| Formula | Symmetry | Case | Theory | Remark | Result |
|---|---|---|---|---|---|
| cobalt interstitial in amorphous Na2Si2O5 | - | charge -1, Fermi level at mid-gap, mean over cells' lowest sites | r2SCAN+rVV10 on r2SCAN geometries | not checked against measurements; a learned potential made the glass | solution energy (against bulk Co) 4.20 eV; solution energy (against a free Co atom) -0.69 eV |
| Si2Ti | #70 | antimony incorporated on the silicon sublattice (Sb_Si) | optB86b-vdW on r2SCAN geometries | not checked against measurements | solution energy (against bulk Sb and bulk Si) 1.06 eV |
| Si3Ti5 | #193 | interstitial gallium (Ga_i) | RPBE on r2SCAN geometries | not checked against measurements; it pushes an atom of Si off its site | solution energy (against bulk Ga) 0.53 eV |
| NiSi | #62 | bismuth incorporated on the nickel sublattice (Bi_Ni) | optB86b-vdW on r2SCAN geometries | not checked against measurements | solution energy (against bulk Bi and bulk Ni) 6.11 eV |
| Nb4N3 | I4/mmm | Ag on Nb's site, the lowest of the inequivalent sites | optB86b-vdW on r2SCAN geometries | not checked against measurements | solution energy (against bulk Ag and bulk Nb) 3.47 eV |
| MgAl2O4 in non-crystalline form | - | one triplet O2 molecule, at one cell's lowest site, centred 2.47 Å from the nearest atom of the undisturbed glass, closest contact O to Al 2.32 Å | r2SCAN on r2SCAN+rVV10 geometries | not checked against measurements; a learned potential made the glass; the search can miss sites where the gas takes an electron or reacts; the gas is partly an ion, which semilocal DFT favours | solution energy (from the free gas, negative if bound) 1.49 eV |
| Si2W | #139 | calcium incorporated on the tungsten sublattice (Ca_W), rich limits set by the pure elements or spontaneous vacancies, ignoring other compounds | optB86b-vdW on r2SCAN geometries | not checked against measurements; may not be converged with the cell's size | solution energy (W-rich, Ca from bulk Ca) 3.32 eV; solution energy (Si-rich, Ca from bulk Ca) 2.40 eV |
| Al2Cu | #140 | cadmium incorporated on the aluminum sublattice (Cd_Al) | r2SCAN meta-GGA | not checked against measurements | solution energy (against bulk Cd and bulk Al) 0.78 eV |
| Re | #194 | manganese at a substitutional site (Mn_Re) | RPBE on r2SCAN geometries | not checked against measurements | solution energy (against bulk Mn) 0.29 eV |
| LaAlO3 in non-crystalline form | - | one N2 molecule, at one cell's lowest site, centred 2.39 Å from the nearest atom of the undisturbed glass, closest contact N to Al 2.25 Å | PBE0-D3(BJ) on r2SCAN+rVV10 geometries | not checked against measurements; a learned potential made the glass; bonds of the glass change | solution energy (from the free gas, negative if bound) 0.66 eV |
| RhSi | #62 | interstitial gold (Au_i) | optB86b-vdW on r2SCAN geometries | not checked against measurements; it pushes an atom of Rh off its site | solution energy (against bulk Au) 3.61 eV |
| IrSi | #62 | palladium incorporated on the silicon sublattice (Pd_Si), rich limits set by the pure elements or spontaneous vacancies, ignoring other compounds | PBEsol on r2SCAN geometries | not checked against measurements | solution energy (Ir-rich, Pd from bulk Pd) 1.55 eV; solution energy (Si-rich, Pd from bulk Pd) 3.01 eV |